Simulation summary

Q: What does rev-vdW-DF2//r2SCAN+rVV10 give for the reaction AsH3(g) → AsH2* + H* (dissociative adsorption) at the two atoms of one dimer (bare Ge and bare Ge) on otherwise Cl-covered Ge(001)-2×1 (2.56 nm² cell) (remark: not checked against measurements)?
A: The adsorption energy before reaction (negative if bound) is -1.08 eV and the energy of reaction, from isolated reactants to product is -1.54 eV.

Q: What does HSE06-D3(BJ)//r2SCAN+rVV10 give for the reaction O-H* + SiH3(NEt2) → O-SiH3* + HNEt2 (first ligand exchange) on a-SiO<sub>2</sub> with 4.1 OH/nm² (1.45 nm² supercell) (remark: not checked against measurements; one patch of a glass that a learned potential made)?
A: The adsorption energy before reaction (negative if bound) is -1.16 eV, the reaction energy from separated reactants to separated products is -0.68 eV, the reaction energy ΔE, separated reactants → separated products, at the most favorable site found is -0.84 eV, the reaction energy to the adsorbed product state, referenced to the separated reactants, before desorption is -1.30 eV and the product desorption energy is 0.62 eV.

Task: estimate the RPBE//r2SCAN+rVV10 result for the reaction H(g) + Cl* → HCl(g) (abstraction by a radical) at a surface Si atom on chlorine-covered silicon (001)-2×1 surface with its in-plane lattice parameter changed by +3.0% (2.51 nm² supercell) (remark: not checked against measurements).
Answer: adsorption energy before reaction (negative if bound) 0.07 eV, reaction energy from separated reactants to separated products -0.70 eV, reaction energy to the adsorbed product state, referenced to the separated reactants, before desorption -0.66 eV and product desorption energy -0.04 eV

Q: What does RPBE//r2SCAN+rVV10 give for the etch step (*N)3Si(NH2) + H2O(g) → (*N)2Si(NH2)(OH) + *NH (H2O breaking the Si-N back bond) on non-crystalline Si<sub>3</sub>N<sub>4</sub> with surface concentrations [NH<sub>2</sub>] = 4.3 nm⁻² and [NH] = 4.3 nm⁻² (Si site with initial Si-N bond lengths of 1.73, 1.73, 1.79 and 1.79 Å, cleavage of the 1.79 Å bond, 1.16 nm² surface cell) (remark: not checked against measurements; one patch of a glass that a learned potential made; one site of one small amorphous model; the surface is metastable, as it has a lower form)?
A: The reactant adsorption energy (negative if bound) is -0.23 eV and the reaction energy at the most favourable site found (product relative to separated reactants) is -1.09 eV.